DFT results

## monoclinic ordered In$_{0.2}$Al$_{0.8}$P (Cm, No. 8)
GGA-PBEsol results
ΔE$_f$: -0.50 eV per atom

## monoclinic Zn-Au-Ag compound ZnAuAg$_3$ (Cm, No. 8)
MACE-MPA-0 (machine-learned potential) results
ΔE$_f$: -0.07 eV per atom

## tetragonal Ti-Cr-Zn compound Ti$_2$CrZn (P4/mmm, No. 123)
r²SCAN results
ΔE$_f$: -0.08 eV per atom

## orthorhombic Ti$_3$Ir$_2$NiGaSi$_2$ (Amm2, No. 38)
LDA results
ΔE$_f$: -0.84 eV per atom

## monoclinic W-Ir-Rh compound WIrRh (P2$_1$/m, No. 11)
r²SCAN results
ΔE$_f$: -0.27 eV per atom

## Tl2MnSnCl6 (R-3)
LDA results
remark: not the ground state; doubtful: it includes the strain energy of another functional's geometry
ΔE$_f$: -1.15 eV per atom

## orthorhombic V-Ni-Pt compound V$_6$Ni$_3$Pt (Amm2, No. 38)
r²SCAN results
ΔE$_f$: -0.24 eV per atom

## orthorhombic Sr$_2$Ca$_2$FePtO$_8$ (Amm2, No. 38)
r²SCAN results
ΔE$_f$: -2.32 eV per atom

## monoclinic ordered HfS$_{0.5}$Se$_{1.5}$ (P2$_1$/m, No. 11), 2D sheet, 1 ML
LDA results
remark: doubtful: it includes the strain energy of another functional's geometry
ΔE$_f$: -1.36 eV per atom

## NbS2 (R-3m)
PET-OMat-S (machine-learned potential) results
remark: doubtful: it includes the strain energy of another functional's geometry
ΔE$_f$: -0.98 eV per atom
experimental value: NbS2 (phase not stated): formation enthalpy = -356 kJ/mol (298.15 K)

## orthorhombic tantalum vanadium boride (TaVB$_3$) (Cmcm, No. 63)
HSE results
remark: doubtful: it includes the strain energy of another functional's geometry
ΔE$_f$: -0.86 eV per atom

## monoclinic BS$_2$ (boron disulfide) (P2$_1$/c, No. 14)
LDA results
ΔE$_f$: -0.49 eV per atom

## rhombohedral Ti$_2$GeN (R-3m, No. 166)
r2SCAN+SOC results
ΔE$_f$: -1.22 eV per atom

## Ca4AgAu3Pb8 (I-42m)
r²SCAN results
ΔE$_f$: -0.43 eV per atom

## orthorhombic ordered Ta$_{0.75}$Nb$_{0.25}$S$_2$ (Immm, No. 71)
LDA results
remark: doubtful: it includes the strain energy of another functional's geometry
ΔE$_f$: -1.04 eV per atom

## orthorhombic Lu-Ni-In compound LuNiIn$_2$ (Cmcm, No. 63)
r2SCAN+rVV10 results
ΔE$_f$: -0.50 eV per atom

## orthorhombic NbWSSe$_3$ (Pmn2$_1$, No. 31)
r²SCAN results
remark: doubtful: it includes the strain energy of another functional's geometry
ΔE$_f$: -0.86 eV per atom

## monoclinic vanadium cadmium iodide (VCdI$_4$) (C2/m, No. 12)
r2SCAN+D3(BJ) results
ΔE$_f$: -1.01 eV per atom

## Ba8Mg (I4/mmm)
rev-vdW-DF2 results
remark: doubtful: it includes the strain energy of another functional's geometry
ΔE$_f$: 0.02 eV per atom

## Hg6SeSTe4 (Cm)
r²SCAN results
remark: doubtful
ΔE$_f$: -0.19 eV per atom

## monoclinic Sr-Zn compound SrZn$_3$ (C2/m, No. 12)
r²SCAN results
ΔE$_f$: -0.20 eV per atom

## Fe3Co2Pd (P4/mmm)
r²SCAN results
remark: doubtful: it includes the strain energy of another functional's geometry
ΔE$_f$: -0.14 eV per atom

## YAgSn2S4 (P2/m)
GGA-PBEsol results
ΔE$_f$: -0.84 eV per atom

## monoclinic ordered Ga$_2$Se$_{0.5}$S$_{1.5}$Te (Cm, No. 8)
PET-MAD-S 1.6 (machine-learned potential) results
ΔE$_f$: -0.70 eV per atom